DFT results

DFT (r2SCAN) gives Mg2NiSi (P63/mmc) a permittivity at 633 nm (ε1) of 7.3 and a permittivity at 633 nm (ε2) of 17.
DFT (r2SCAN) predicts that SrAlNbO5 (C2/c) has a bulk over shear modulus of 2.04, a longitudinal sound speed of 6.78 km/s, a transverse sound speed of 3.69 km/s, a mean sound speed of 4.12 km/s, a Debye temperature of 518 K and a minimum lattice thermal conductivity of 1.4 W/(m K).